Computed values

Calculations on a silicon-on-aluminum substitution in AlZnAsSe (R3m) (at the allowed chemical potentials that minimize its formation energy) with r2SCAN with HSE06 band edges (remark: further charges may be stable) yield a formation energy with the Fermi level at midgap of 0.48 eV. With r2SCAN with HSE06 band edges, we obtain for Li on Mg's site in Mg2ZnP2 (P3m1) (site 1a at 0 0 0, in the growth that favours it most) a formation energy with the Fermi level at midgap of 0.21 eV.